Compound	Method	Result	measured
α-ThSi2-type lanthanum disilicide	DFT-r2SCAN	formation energy -0.7 eV/atom	formation enthalpy -44.4 kcal/mol (298 K)
LaRu2(110) covered by bcc W(110)	r2SCAN+rVV10	work of separation 5.01 J/m²; shortest distance across 2.46 Å; contact potential 1.39 eV	-